Calculated properties

- HfO7Si2Sr (space group Cmcm): HSE06+BSE lowest direct exciton binding energy 1.425 eV, spectral position of the lowest-energy bright exciton 4.930 eV, refractive index at 589 nm including excitonic effects 1.804
- LuNaK<sub>2</sub>F<sub>6</sub> (space group I4/m, tetragonal), in the Rb<sub>2</sub>NaLuF<sub>6</sub> lattice: HSE06+BSE (remark: doubtful) lowest direct exciton binding energy 3.533 eV, spectral position of the lowest-energy bright exciton 5.902 eV, refractive index at 589 nm including excitonic effects 1.457